Q: What does HSE06+D3 give for COS (No. 160) (under 1 GPa pressure)?
A: The lowest optical phonon at the zone centre (negative if imaginary) is 110.5 cm⁻¹.

Q: What does r2SCAN give for UV2 (Fd-3m) (+3% uniaxial strain along [001])?
A: The lowest optical phonon at the zone centre (negative if imaginary) is 85.77 cm⁻¹.